1. ordered Hf0.25Zr0.75As0.125P0.875 (space group Fmm2), close dopant pair: r²SCAN shortest distance between the two As atoms 3.722 Å
2. Ba2Sr2Ge2AsSe7 (space group P1), close dopant pair: HSE06 shortest distance between the two As atoms 2.467 Å
3. Sc4Nb6Ge5As (space group Cm), close dopant pair: r²SCAN shortest distance between the two As atoms 3.305 Å
4. Sr3V2AsO7 (space group Cm), close dopant pair: r²SCAN shortest distance between the two As atoms 2.517 Å
5. Pt9Ge5As (space group Cmcm), large pair separation: r²SCAN shortest distance between the two As atoms 6.495 Å
6. Ni11AsSi4 (space group Ama2), large pair separation: r²SCAN shortest distance between the two As atoms 4.339 Å
7. Ga6Al9As2P10Sb3 (space group P1), large pair separation: HSE06 shortest distance between the two As atoms 6.697 Å
8. Mo4Cr2S4AsSe7 (space group Cm), middle dopant pair: r²SCAN+rVV10 shortest distance between the two As atoms 4.771 Å
9. Cs4Al4AsTe7 (space group P1), close dopant pair: HSE06 shortest distance between the two As atoms 2.657 Å